Simulation summary

Task: estimate the PBEsol ΔSCF on r2SCAN+rVV10 geometries result for an N atom (in C6H18AlN3; bonded to 2 C and Al, and to Si of the surface) of reacted Al(NMe2)3 (turned into C6H18AlClN3 (with Cl from the slab, on Si)) on (2×1)-reconstructed Si(100) surface with each dimer atom capped by one Cl (at a coverage of 0.85/nm²) (remark: not checked against measurements; other products may be lower).
Answer: N 1s core-electron binding energy shift (ΔCEBE) from N bonded to 2 C and Al in an isolated Al(NMe2)3 molecule 1.06 eV

Q: What does HSE06 ΔSCF on r2SCAN+rVV10 geometries give for an N atom (in C2H7NOSb; bonded to 2 C and Sb; accepting an H bond from O) of the adsorbed product of the step O-Sb(NMe2)2* + H2O → O-Sb(NMe2)(OH)* + HNMe2 (earlier: Sb(NMe2)3 binds at O-H and loses NMe2 as HNMe2) on hydroxylated α-cristobalite SiO₂(101) (single silanols, 4.9 OH/nm²) (at a coverage of 0.61/nm²) (remark: not checked against measurements; the product may have lower forms; less sure, as electrons probably drifted into a level that the hole pulls down)?
A: The core-level N 1s binding-energy shift (relative to N bonded to 2 C and Sb in gaseous Sb(NMe2)3) is 1.27 eV.